Calculated properties

formula  symmetry  case  method  E_vac − E_VBM [eV]
Hg3ZnSe4  I-42m  (100) surface, 12.0 Å film  GAM  5.80
LiSbO3 (lithium antimonate)  R-3c, rhombohedral  (11-20) facet, t_film = 7.8 Å  HISS  9.30